r2SCAN ΔSCF on HSE06 geometries predicts that a Si atom (bonded to 4 O at 1.60 to 1.62 Å; 1.1 Å into the amorphous SiO2 from the interface) in a stack of SiO2 on Si(001) under 1.5% biaxial compression (remark: atoms' shifts narrowly missed their lab check; one small model of the interface; the frozen core made Si's shifts 12% too large in test molecules; includes this model's interface dipole) has a Si 2p CLS vs. mean BE inside the Si of 3.68 eV.